Simulation summary

| compound | case | method | remark | result |
|---|---|---|---|---|
| bare TiN(100) slab | reaction [C4H9S]* + Mo(PhEt)2 → [C4H9S]Mo(PhEt)* + PhEt (Mo(PhEt)2 = bis(ethylbenzene)molybdenum) at a full inhibitor layer of butanethiol (bound by BuSH → C4H9S* + ½ H2; 5.6 per nm²), 1.78 nm² cell | optB88-vdW//r²SCAN+rVV10 | not checked against measurements; a structure isn't fully relaxed; from a constrained structure, not a true saddle; its electronic state is in doubt; the reference layer relaxed to a lower form | ΔETS (vs. separated reactants) 5.49 eV |
| polar orthorhombic (space group No. 29) HfO₂ co-substituted with La (6.25% of cation sites) and Y (6.25% of cation sites) plus compensating O-site vacancies (3.12% of O sites) | stress-free, one quasi-random Hf28La2Y2O62 cell, single domain, axis 1 the long one and 3 along the polarization as counted from fluorite | r²SCAN | not checked against measurements | piezoelectric charge coefficient (d33) -1.3 pm/V; piezoelectric charge coefficient (d31) 0.0 pm/V; piezoelectric charge coefficient (d32) -2.4 pm/V; piezoelectric charge coefficient (d15) -0.3 pm/V; piezoelectric charge coefficient (d24) 11.4 pm/V; effective d33,f of a film clamped by its substrate, along c -2.09 pm/V |